r2SCAN predicts that Ba2 Fe1 O6 Ru1 in No. 160 has a largest atomic magnetic moment of 3.69 Bohr magnetons, a spontaneous magnetization of 0.00 T, a magnitude of the spin polarisation P at the Fermi energy of 0.0 % and an energy by which FM order is favored over the best competing order of -18 meV per magnetic atom.
r2SCAN+U gives Fe1 O3 Sc1 in No. 160 a D_calc of 4.37 g/cc and a decomposition energy ΔEd (compound minus competing phases) of 51 meV/atom.